ordered Hf0.5Ti0.5O2 (I41md, tetragonal), +3.6% strain along the [001] axis, no transverse cell relaxation by rev-vdW-DF2 => calculated band gap Eg 2.18 eV; vs measured: Hf0.5Ti0.5O2 (orthorhombic, Pbcn): optical gap = 3.42 eV (film, as deposited, indirect allowed transition, XPS Hf:Ti 0.48:0.52, optical absorption)
ordered ZnS0.2Te0.8 (R3m, rhombohedral) by PET-MAD-S 1.6 (machine-learned potential) => bulk modulus K 51 GPa
zinc-blende ZnS (F-43m), +1% biaxial strain in the (111) plane by r²SCAN => lattice parameter a 5.411 Å, crystal density 4.086 g/cc, mean NN distance 2.336 Å, d_min(S–first shell) 2.336 Å, maximum first-shell bond length around sulfur 2.345 Å, strain component in the direction normal to (111) -0.658 %; vs measured: unstrained ZnS (cubic (c-ZnS), F-43m): a = 5.41 Å; unstrained ZnS (cubic, F-43m): density = 4.088 g/cm³ (single crystal, 298 K)
TiZrZn2 (Fm-3m) by revTPSS (remark: doubtful) => mean Fermi speed 2.688 10⁵ m/s
CaAg2In (Fm-3m, cubic), 3 GPa by HSE06 (remark: without LO-TO splitting) => highest phonon wavenumber at q = 0 (without LO–TO splitting) 210 cm⁻¹
Mg4LaSi3 (P4/mmm, tetragonal) by HISS => volume per atom 21.2 Å^3/atom
Mn2Co3Al (Cmmm, orthorhombic) by rev-vdW-DF2 (remark: doubtful: it includes the strain energy of another functional's geometry) => ΔHf -0.22 eV/atom
Ti3Mn (Immm, orthorhombic), 3 GPa by PBEsol (remark: without LO-TO splitting) => highest phonon wavenumber at q = 0 (without LO–TO splitting) 281 cm⁻¹
PbVO2H (P4/mmm, tetragonal), with the lattice vectors of BaVO2H by r²SCAN => near-Fermi-level density of states (DOS, window half-width ≈ 0.2 eV) 0.368 states/eV per atom, spin polarization around the Fermi energy 96.17 %, maximum local spin moment 1.588 μB
Ti3N4 (C2/m, monoclinic), with the lattice vectors of Hf3N4 by LDA => calculated band gap Eg 0.40 eV; vs measured: unstrained Ti3N4 (phase not stated): optical gap = 0.93 eV
Cu3Pt (R-3m, rhombohedral) by PBEsol => near-Fermi-level density of states (DOS, window half-width ≈ 0.2 eV) 0.416 states/eV per atom, mean Fermi speed 6.831 10⁵ m/s
MgZrRuAu (P4mm, tetragonal) by PET-OMat-S (machine-learned potential) (remark: without LO-TO splitting) => highest phonon wavenumber at q = 0 (without LO–TO splitting) 304 cm⁻¹
HfTiZnIn (P4mm, tetragonal) by rev-vdW-DF2 => ΔHf -0.16 eV/atom
In2GaAlP4 (P3m1, trigonal), 2 GPa by HSE06 => volume per atom 22.5 Å^3/atom
HgMgS2 (P3m1) by LDA => min. optical phonon freq. at Γ (imag. as negative) 45.27 cm⁻¹
MgZn2In2Se6 (P1, triclinic), biaxial ε∥ = +2%, (100) plane by r²SCAN (remark: without LO-TO splitting) => highest phonon wavenumber at q = 0 (without LO–TO splitting) 306 cm⁻¹